DFT results

| formula | space group | case | method | remark | surface energy γ [J/m²] |
|---|---|---|---|---|---|
| cubic K$_{2}$MnF$_{6}$(111) surface | - | outermost layer K, subsurface 3 F | r2SCAN+U | - | 0.14 |
| hexagonal SrAgAs(0001) surface | P6$_{3}$/mmc | outermost layer a half layer of Sr, subsurface AgAs | DFT (r2SCAN) | The ionisation energy lies outside the usual range, so it may be wrong | 0.91 |
| ScGa2 | Cmmm | (110) surface, ending in half a plane of Ga over Ga and Sc | DFT (r2SCAN) | - | 1.35 |
| orthorhombic MnVO$_{4}$(112) surface | Imma | outermost layer a half layer of O, subsurface a half layer of Mn, a half layer of O and O | r2SCAN+U | - | 0.98 |
| orthorhombic SrCa$_{2}$Zn$_{4}$(011) surface | Immm | outermost layer a half layer of Sr, subsurface Zn | DFT (r2SCAN) | - | 0.83 |
| NaCrF6 | Pnma | (001) surface, ending in F over 2 F and Cr | r2SCAN+U | - | 0.16 |
| rhombohedral Ba$_{3}$Y$_{4}$O$_{9}$(10-11) surface | R32 | outermost layer O, subsurface O and Ba | DFT (r2SCAN) | - | 1.29 |
| cubic HfNiCuIn(110) surface | F-43m | outermost layer HfNiCuIn, subsurface HfNiCuIn | DFT (r2SCAN) | - | 1.73 |
| TiSb2 | I4/mcm | (110) surface, ending in half a plane of Sb over Sb | DFT (r2SCAN) | - | 0.96 |
| Ca2MnHfO6 | P21/c | (10-1) surface, ending in O over O and O | r2SCAN+U | - | 1.49 |
| keutschite (AgCu$_{2}$AsS$_{4}$) | - | (102) facet, outermost layer S, subsurface AgCu$_{2}$AsS$_{2}$ | DFT (r2SCAN) | - | 0.38 |
| orthorhombic ordered Ga$_{0.2}$Al$_{0.8}$Sb(110) surface | Imm2 | outermost layer a half layer of Ga, subsurface Sb | r2SCAN+rVV10 | - | 0.88 |
| monoclinic Ge$_{5}$Se$_{6}$(10-1) surface | C2/m | outermost layer Ge$_{5}$Se$_{6}$, subsurface Ge$_{5}$Se$_{6}$ | DFT (r2SCAN) | - | 0.14 |
| monoclinic AgSbS$_{2}$(31-2) surface | C2/c | outermost layer 3 S, subsurface S | DFT (r2SCAN) | - | 0.27 |
| orthorhombic VAu$_{5}$(010) surface | Cmmm | outermost layer 2 Au, subsurface VAu | DFT (r2SCAN) | - | 0.97 |
| Pt2Ga3 | P-3m1 | (0001) surface, ending in Ga over Pt | DFT (r2SCAN) | - | 1.19 |
| TiP-type ZrAs(10-10) surface | - | outermost layer As (out of Zr$_{2}$As), subsurface 2 Zr (out of Zr$_{2}$As) and 2 As | DFT (r2SCAN) | - | 1.17 |
| hexagonal CaAgBi(10-10) surface | P6$_{3}$mc | outermost layer AgBi, subsurface 2 Ca | r2SCAN+rVV10 | - | 1.01 |
| hexagonal BaIn$_{2}$P$_{2}$(10-10) surface | P6$_{3}$/mmc | outermost layer In (out of InP), subsurface P (out of InP) and Ba | r2SCAN+rVV10 | - | 0.77 |
| tetragonal MnCo$_{2}$Ga$_{3}$(100) surface | P4/mmm | outermost layer a half layer of MnCo$_{2}$, subsurface 3 Ga | DFT (r2SCAN) | - | 1.79 |
| orthorhombic ZnSeO$_{3}$(100) surface | Pbca | outermost layer O, subsurface Se | DFT (r2SCAN) | - | 0.34 |
| tetragonal Tl$_{2}$HgSnSe$_{4}$(100) surface | I-42m | outermost layer 2 Se, subsurface Tl$_{2}$HgSn | r2SCAN+rVV10 | - | 0.32 |
| monoclinic Sb$_{4}$As$_{2}$Se$_{3}$(10-1) surface | C2/m | outermost layer a half layer of Se, subsurface Se and Sb | r2SCAN+rVV10 | - | 0.22 |
| rhombohedral ordered BaTe$_{0.5}$Se$_{0.5}$(10-11) surface | R-3m | outermost layer a half layer of Se, subsurface Ba | r2SCAN+rVV10 | - | 0.72 |